Calculated properties

formula  case  method  remark  result
isolated slab with 8 metal-atom layers built from bulk P42/nmc HfO2 in the (100) orientation  atomic oxygen chemisorbed as peroxide, 3 per side in each 37 Å² surface cell, axes of the 3.6 × 3.6 × 5.2 Å cell  r2SCAN+rVV10  not checked against measurements; it may have no barrier to the lower form; only metastable  mean cation–anion bond length in cation layer 1 (numbered from the higher-vacuum-level side) 2.106 Å; mean cation–anion bond length in cation layer 2 (numbered from the higher-vacuum-level side) 2.159 Å; mean cation–anion bond length in cation layer 3 (numbered from the higher-vacuum-level side) 2.151 Å; mean cation–anion bond length in cation layer 4 (numbered from the higher-vacuum-level side) 2.152 Å; mean cation–anion bond length in cation layer 5 (numbered from the higher-vacuum-level side) 2.149 Å; mean cation–anion bond length in cation layer 6 (numbered from the higher-vacuum-level side) 2.173 Å
slab model of the monoclinic ZrO2 (111) surface (P21/c, free-standing, 5 cation layers)  adsorbate density 2 H2O/49 Å² on each face  r2SCAN+rVV10  not checked against measurements  ⟨d_bond⟩ in cation layer 1 from the surface (both faces averaged) 2.139 Å; ⟨d_bond⟩ in cation layer 2 from the surface (both faces averaged) 2.138 Å; ⟨d_bond⟩ in cation layer 3 from the surface (both faces averaged) 2.141 Å
unsupported (110) nanosheet comprising 8 cationic layers of orthorhombic Pca21-Hf0.5Zr0.5O2  unpassivated surfaces, +3% equibiaxial strain, polar direction c, Hf and Zr ordered in alternate layers  r2SCAN+rVV10  not checked against measurements  ⟨d_bond⟩ in cation layer 1 from the surface (both faces averaged) 2.076 Å; ⟨d_bond⟩ in cation layer 2 from the surface (both faces averaged) 2.149 Å; ⟨d_bond⟩ in cation layer 3 from the surface (both faces averaged) 2.152 Å; ⟨d_bond⟩ in cation layer 4 from the surface (both faces averaged) 2.158 Å
a free-standing (-201) film of 6 cation layers cut from β (C2/m) Ga2O3  indexed on a 12.2 × 3.0 × 5.8 Å cell, 2×1 cell, with 2 NH3 taken up on each face per 45 Å² cell  r2SCAN+rVV10  not checked against measurements  ⟨d_bond⟩ in cation layer 1 from the surface (both faces averaged) 1.929 Å; ⟨d_bond⟩ in cation layer 2 from the surface (both faces averaged) 1.930 Å; ⟨d_bond⟩ in cation layer 3 from the surface (both faces averaged) 1.929 Å